| Formula | Space group | Theory | Frequency of the strongest Raman-active phonon [1/cm] | Percentage share of the strongest Raman line in the spectrum's area | Scattering efficiency of the strongest Raman line [×10⁻⁹ per cm per sr] | Total Raman scattering efficiency [×10⁻⁹ per cm per sr] | Mean optical dielectric constant | experiment |
|---|---|---|---|---|---|---|---|---|
| BeO | F-43m, cubic | DFT-r2SCAN | 727 | 100 | 8.9 | 8.9 | 2.96 | BeO (wurtzite, P63mc): electronic permittivity 2.95 |
| AgGa5Se4S4 | P-42m | DFT-r2SCAN | 237 | 45 | 2500 | 5500 | 6.28 | - |
| TaZn2N3 | Cmc2_1, orthorhombic | DFT-r2SCAN | 819 | 56 | 760 | 1400 | 6.35 | - |
| ZnCa2As2 | Cmc2_1, orthorhombic | DFT-r2SCAN | 157 | 27 | 900 | 3400 | 9.19 | - |